4H-silicon carbide, arsenic replacing carbon, 4H, hexagonal carbon site, +1 charge state, defect density 1e20 cm⁻³, electron-phonon scattering neglected, isotropic average / r2SCAN + T-matrix and Boltzmann transport (remark: this method missed its lab check on dopants that give free carriers; the defect's scattering is probably a little low) / 200 K lattice thermal conductivity: 309 W m-1 K-1 / 400 K lattice thermal conductivity: 136 W m-1 K-1 / 600 K lattice thermal conductivity: 92.9 W m-1 K-1
[RuO2F(OH)2]- (solvent: water), trigonal-bipyramidal coordination, total spin 0 / ωB97M-V/SMD//B3LYP-D4 with no outer waters (remark: a closed shell was kept, though an open one is lower) / Ru IAO atomic charge: 1.87 e / Knizia IAO charge on the ligated F atom: -0.74 e / avg. O(oxo) IAO charge: -0.62 e / average net charge per OH⁻ ligand from IAO population analysis: -0.45 e / most positive H atomic charge (IAO): 0.402 e
half-Heusler MgAuSn in F-43m, (001) top surface, current in that plane and perpendicular to [110], single crystal with fully diffuse surfaces / r2SCAN + a Boltzmann size-effect model (remark: not checked against measurements; its bulk resistivity comes from a calculation that missed its lab check) / ρ_film (5 nm, 295 K): 18.2 μΩ-cm / ρ_film (10 nm, 295 K): 13.3 μΩ-cm / ρ_film (20 nm, 295 K): 10.4 μΩ-cm
gas-phase reaction SnCl3I → SnCl3 + I / ωB97M(2)//PBE0-D3(BJ) / reaction enthalpy for bond cleavage at 298 K: 242.6 kJ mol⁻¹
Si(nPr)(OMe)3 adsorbed on amorphous HfO2 with 6.7 OH per nm², undissociated, 0.42 molecules/nm² / r2SCAN+rVV10 (remark: one small patch, and a learned potential made the glass) / surface deformation energy: 0.29 eV / deformation energy of the adsorbate: 0.23 eV / interaction term of the adsorption energy, with adsorbate and surface in their deformed geometries: -2.05 eV / ΔEc,nl on adsorption (nonlocal dispersion term): -0.79 eV
ordered Hf0.5Zr0.5O2 in Cmmm, fluorine replacing oxygen, Wyckoff 4g, CN = 1 (Hf) + 2 (Zr), ⟨d⟩ = 2.10 Å / r²SCAN / unpaired electron count at charge +1: 0.0 / unpaired electron count at charge 0: 1
reaction Co(EtCp)* → Co* + (EtCp)* on Si-terminated CoSi2(111) / harmonic transition-state theory on optB88-vdW//rev-vdW-DF2 (remark: the same calculation in rev-vdW-DF2 missed its lab check on barriers; no saddle was found on the path) / base-10 logarithm of the forward reaction rate constant in s⁻¹ at 200 °C: -0.8 / base-10 logarithm of the forward reaction rate constant in s⁻¹ at 300 °C: 1.8 / base-10 logarithm of the forward reaction rate constant in s⁻¹ at 400 °C: 3.7 / log10 of the site-normalized backward rate constant in s⁻¹ at unit coverages, 300 °C: 10.9
bare (0001) β-Si3N4, C atom (in CH3; bonded to 3 H, and to Si of the surface; one of 3 alike) of reacted InMe3 (split into In (on N) and 3 × CH3 (on Si)), θ = 0.67 nm⁻² / r2SCAN+rVV10 (remark: the surface is metastable, as it has a lower form; other products may be lower) / internuclear distance of the carbon-hydrogen bond: 1.09 Å / interatomic distance of the C-Si bond (adsorbate to substrate): 1.87 Å / Δz above the uppermost heavy atom of the adsorbate-free surface: 1.4 Å
the gas-phase ligand exchange Rh(CH2CHCH2)3 + AlI3 → Rh(CH2CHCH2)2I + Al(CH2CHCH2)I2 / PBE0-D3(BJ)//ωB97X-D3(BJ) (remark: not checked against measurements) / ΔH of reaction at 298 K: 39.5 kJ mol⁻¹
α-cristobalite SiO2(101) with 4.9 Q3 silanols (single Si-OH) per nm², reaction Hf-O-H* + AlMe3 → Hf-O-AlMe2* + CH4 (next cycle's ligand exchange; following O-H* + HfCl4 → O-HfCl3* + HCl and then O-HfCl3* + H2O → O-HfCl2(OH)* + HCl and then O-HfCl2(OH)* + H2O → O-HfCl(OH)2* + HCl and then O-HfCl(OH)2* + H2O → O-Hf(OH)3* + HCl; the grafted Hf is bonded to one O and one OH of the surface), 1.63 nm² surface cell / rev-vdW-DF2//r2SCAN+rVV10 (remark: not checked against measurements) / E_ads before reaction (negative = bound): -1.34 eV / reaction energy after desorption of the gaseous product, relative to the separated reactants: -2.08 eV / E(separated products, best site found) − E(separated reactants): -2.35 eV / E(adsorbed products) − E(separated reactants), before desorption: -2.17 eV / energy of desorption of the gaseous product: 0.09 eV
Si(100)-(2×1), with one H on each dimer atom, reaction Si-H* + EtOH → Si-OEt* + H2 (EtOH = ethanol), 1.18 nm² cell, gas at 10 Pa / transition-state theory on HSE06-D3(BJ)//r2SCAN+rVV10 (remark: r2SCAN+rVV10 missed its lab check on sticking probabilities; with estimated vibrations) / lg(k/s⁻¹) for the reaction starting from the adsorbed state, 250 °C: -1.3
C54 TiSi2 31° (-1 1 -5)/(2 -1 4) asymmetric GB, cell setting with a < b < c / r²SCAN / excess volume per unit area: 0.24 Å / shortest Si–Si interatomic distance: 2.23 Å / shortest Si-Ti contact: 2.36 Å / shortest Ti–Ti interatomic distance: 2.82 Å
AlF2I(a) → AlF2(a) + I(a) on the Al-terminated (110) face of Al3Ta / rev-vdW-DF2 (remark: this method puts whole depositions too far uphill) / reaction energy E_rxn, non-interacting separate adsorbates: 0.52 eV
amorphous phase of In-Ga-Zn-O with 2:1:2 cation stoichiometry, O atom (bonded to 1 In, 1 Ga and 2 Zn; 3.92 Å from the defect) at interstitial H (charge -1; as a hydroxyl; nearest metals Zn at 2.6 Å, In at 2.7 Å, In at 2.7 Å, Zn at 2.9 Å and In at 2.9 Å) / LAK on r2SCAN geometries (remark: such values missed their lab check; a learned potential made the glass; it may ionize in a larger cell; metals trap two of the electrons, and in HSE06 such forms are almost never as stable as charge +1) / ¹⁷O quadrupolar coupling constant C_Q: -2.15 MHz
bcc W(110) / Mo-terminated A15 Mo3Si(001) junction, bottom-up sequence, lattice matching 20:6 (surface cells), largest strain 1.7%, in-plane rotation of close-packed rows 10° per successive crystal / r2SCAN + Landauer transport (remark: this method missed its lab check on sharp joins of pure metals; an idealized interface; may not be converged; a lower structure may exist) / RA product: 1.78 fΩ m² / 1 − T̄ for electrons incident from the lower W (T̄ = mean transmission probability): 59.1 % / mean interface reflection probability for electrons from the upper Mo3Si: 58.7 % / areal Landauer conductance: 0.3315 ×10¹⁵ S/m²
dissociation step *Rh(CH2CHCH2)2 → *Rh(CH2CHCH2) + *CH2CHCH2 on the (211) facet of Rh / optB88-vdW//rev-vdW-DF2 (remark: the same calculation in rev-vdW-DF2 missed its lab check) / activation energy (Ea) relative to the adsorbed reactant state: 0.03 eV
one N atom replacing one O atom in amorphous In-Zn oxide (In:Zn atomic ratio 2:1), avg. of 4 sites, 3 In + 1 Zn around the substituted O position / HSE06 (remark: a learned potential made the glass; not checked against measurements, and a related check on crystals missed) / (1+/1-) CTL above the VBM: 1.71 eV
K–Ca pair (neutral atoms, isolated), lowest electronic state found, relative to the separated-atom limit / scalar-relativistic MP2 (remark: not checked against measurements) / interaction energy at a separation of 0.2 Å: 7443.4 eV / interaction energy at a separation of 0.25 Å: 4805.0 eV / interaction energy at a separation of 0.3 Å: 3193.2 eV / interaction energy at a separation of 0.35 Å: 2189.4 eV / interaction energy at a separation of 0.4 Å: 1560.1 eV / interaction energy at a separation of 0.45 Å: 1147.7 eV
clean Ta-terminated θ-TaN(0001) surface with an adsorbed Bi_2 cluster, most favorable adsorption geometry found, cluster unreacted with the surface / r2SCAN+rVV10 (remark: this method missed its lab check; the program warned about an electronic state; the slab's magnetism may be an artefact; a cluster changed between flat and heaped in this method) / average adatom–adatom binding energy per atom of the cluster, isolated-adatom reference (positive = attractive): -0.16 eV / energy cost of splitting off one atom as an isolated adatom: -0.32 eV / Eb/n relative to isolated gas-phase atoms (positive = bound): 4.52 eV
gas-phase EI fragmentation pathway SnCl3(NCO) + e⁻ → [SnCl3]⁺ + NCO + 2e⁻ / PBE0-D3(BJ)//ωB97X-D3(BJ) (remark: not checked against measurements) / Eth (thermochemical, 0 K): 12.10 eV
titanium nitride (TiN) in Fm-3m, [210] tensile deformation with full transverse and shear relaxation / r²SCAN / minimum eigenvalue of the acoustic tensor at 7.5% tensile strain: 129.1 GPa / minimum eigenvalue of the acoustic tensor at 10% tensile strain: 88.6 GPa
reaction 1/2 [RuCl2(CO)3]2(g) + 1/2 Si2H6(g) → Ru(s) + SiCl2(g) + 3 CO(g) + 3/2 H2(g) / r2SCAN+rVV10//rev-vdW-DF2 (remark: this method missed its lab check, putting depositions too far uphill) / electronic contribution to the reaction energy: 3.50 eV / reaction Gibbs energy at 200 °C with all gaseous species at partial pressures of 1 bar: 0.16 eV / reaction Gibbs energy at 300 °C with all gaseous species at partial pressures of 1 bar: -0.47 eV / reaction Gibbs energy at 400 °C with all gaseous species at partial pressures of 1 bar: -1.09 eV
amorphous phase of In-Ga-Zn-O with 4:1:1 cation stoichiometry, O atom (bonded to 3 In and 1 Zn at 1.92 to 2.30 Å), non-defective cell, melt-quench realization 2 / LAK on r2SCAN geometries (remark: such values missed their lab check; a learned potential made the glass) / ¹⁷O quadrupolar coupling constant C_Q: -0.89 MHz
hexagonal lanthanum oxide, titanium interstitial defect / r2SCAN with HSE06 band edges (remark: a lower state may be missing; such peaks were too low in GaN) / luminescence peak if a centre of charge +2 captures a hole radiatively: 1.45 eV
Pt in place of one Al atom 2.1 Å below the Al/Co-terminated CoAl(110) surface / rev-vdW-DF2 / height of Pt relative to the top atomic plane of the clean surface: -2.07 Å / shift of Pt from its lattice site: 0.05 Å / shortest d(Pt–Co): 2.46 Å / shortest d(Pt–Al): 2.83 Å / q_Bader(Pt): -1.11 e / maximum atomic displacement d_max in the host: 0.13 Å
amorphous Ga-Zn mixed oxide with a molar Ga-to-Zn ratio of 5:1, O vacancy holding two H (charge +1; as unbonded H and H on metal; the missing O was bonded to 3 Ga; nearest metals Ga at 1.7 Å, Ga at 2.1 Å, Ga at 2.5 Å, Ga at 3.0 Å and Ga at 3.4 Å) / r²SCAN (remark: not checked against measurements; a learned potential made the glass; this form is never the stable one in HSE06) / standard deviation of the full EPR spectrum due to In, Ga and H hyperfine splittings: 23.2 mT / rms width of the whole ESR spectrum from In, Ga and H hyperfine coupling with the dominant nucleus omitted: 4.7 mT / spin participation ratio (as a fraction of a cell of about 170 atoms): 0.018
bare Mo(110), reaction [O]* + MoO2Cl2 → Cl* + [O]MoO2Cl* at a full inhibitor layer of CF3COOH (bound by CF3COOH → C2OF3* + O* + ½ H2; 3.9 per nm²), 1.54 nm² cell, gas at 10 Pa / transition-state theory on rev-vdW-DF2//r2SCAN+rVV10 (remark: not checked against measurements; the product can fall back, so it assumes a further step that takes 1 s; with estimated vibrations) / log10 of the net turnover frequency in s⁻¹ at 250 °C, neglecting competing reactions: -11.8 / log10 of the net turnover frequency in s⁻¹ at 400 °C, neglecting competing reactions: -12.4 / log10 of the net turnover frequency in s⁻¹ at 550 °C, neglecting competing reactions: -12.7
gas-phase reaction Cu(hfac)(vtms) + H2 → CuH(vtms) + Hhfac, hfac: hexafluoroacetylacetonato, vtms: vinyltrimethylsilane / transition-state theory on ωB97M(2)//ωB97M-V (remark: not checked against measurements; the saddle lies below the separated products; oxidative addition wasn't searched) / log10 of the pseudo-first-order rate constant in s⁻¹ at 100 Pa of co-reactant and 200 °C: -9.8 / log10 of the pseudo-first-order rate constant in s⁻¹ at 100 Pa of co-reactant and 300 °C: -7.4 / log10 of the pseudo-first-order rate constant in s⁻¹ at 100 Pa of co-reactant and 400 °C: -5.7
amorphous InGaZnO4, In atom (bonded to 5 O; 3.30 Å from the defect) at interstitial H (charge -1; as H on metal; nearest metals In at 1.8 Å, In at 2.0 Å, Ga at 3.0 Å, Ga at 3.0 Å and In at 3.1 Å) / r²SCAN (remark: such values missed their lab check, which had only other elements; a learned potential made the glass; usually not the lowest form at this charge; includes a lasting rearrangement of the glass) / ¹¹⁵In NQCC (C_Q): -246 MHz / EFG tensor asymmetry: 0.50
MoF6 on unpassivated, bare Co(0001), undissociated, 1.19 molecules/nm² / r2SCAN+rVV10 (remark: at best metastable, as a reacted form is lower in r2SCAN+rVV10) / net QTAIM charge of the adsorbate: -1.01 e / change in work function on adsorption (ΔΦ): 0.87 eV / absolute value of the Hirshfeld magnetic moment on the adsorbate: 1.14 μ_B
F atom loss from gaseous FeF2(CO)2 to form FeF(CO)2 / ωB97M-V//ωB97X-D3(BJ) (remark: not checked against measurements; a ground state's spin is unsure) / 0 K bond dissociation energy: 4.70 eV
[Ce(C4H4O6)(H2O)6]⁺ in aqueous solution, dodecahedral, doublet, ligand bound by 2 carboxyl O, protonated at alcohol O ×2; ligand, in any protonation state: L-tartrate / ωB97M-V/SMD//B3LYP-D4 with no outer waters / Ce IAO atomic charge: 1.48 e / intrinsic atomic orbital charge on the L-tartrate ligand: -1.35 e / mean q_IAO per H₂O ligand: 0.14 e / most positive H atomic charge (IAO): 0.430 e / integrated spin density on Ce: 1.01